Q: What does r2SCAN on HSE06 geometries give for Cu substituting for Si in 4H-SiC (4H polytype, charge -2, spin 1/2, on the hexagonal site of Si, about Cs symmetry, nucleus: Si with 4 C at 1.81 to 1.91 Å, 3.06 Å from the atom with the most spin, mean of 2 alike)?
A: The net spin within the atom's Voronoi cell is 0.004 electrons.

Q: What does DD-PBE0 on HSE06 geometries give for Ti substituting for Hf in monoclinic HfO2 in P21/c (charge -1, spin 1/2, about C1 symmetry, nucleus: Ti with 7 O at 2.03 to 2.32 Å, part of the defect and with the most spin)?
A: The net spin within the atom's Voronoi cell is 0.901 electrons.

Task: estimate the PBEsol on HSE06 geometries result for interstitial Co in diamond cubic Si in Fd-3m (charge +1, spin 1, about Td symmetry, nucleus: Co with 10 Si at 2.42 to 2.74 Å, part of the defect and with the most spin).
Answer: net spin within the atom's Voronoi cell 1.300 electrons

Task: estimate the PBEsol on HSE06 geometries result for Al substituting for Si adjacent to a H interstitial defect in α-quartz SiO2 in P3221 (charge +1, spin 1/2, about C1 symmetry, nucleus: Si with 4 O at 1.60 to 1.61 Å, 3.66 Å from the atom with the most spin) (remark: HSE06, which gave the structure, may spread the hole too far).
Answer: net spin within the atom's Voronoi cell -0.002 electrons

Task: estimate the DD-PBE0 on HSE06 geometries result for Ti substituting for Si adjacent to a H interstitial defect in β-Si3N4 (charge 0, spin 1/2, about Cs symmetry, nucleus: Si with 4 N at 1.69 to 1.76 Å, 2.96 Å from the atom with the most spin, mean of 2 alike).
Answer: net spin within the atom's Voronoi cell 0.009 electrons